Simulation summary

| formula | symmetry | system | functional | remark | E(ε) − E(0) [meV/atom] | mean in-plane stress (negative in compression) [GPa] |
|---|---|---|---|---|---|---|
| FeNi3Al4 intermetallic | No. 123 | under biaxial strain of -2.4% in the (100) plane | EAM (force field) | doubtful: this method may have relaxed the cell to another structure than the given one | -6.253 | 4.630 |